Calculations on near-interfacial H_i defect in an a-La₂O₃/a-SiO₂ stack (4.0 Å into the amorphous La2O3 from interface 1, bonded to 1 O at charge +2, bonded to 2 La at charge -1) with HSE (remark: one site in one model; the H stays a proton, with its electrons on the stack's own atoms; a charge may be bound only by the small cell; this method missed its lab check) yield an isotropic HFCC (139La) of the atom with the largest spin population, charge state 0 of 154.7 MHz.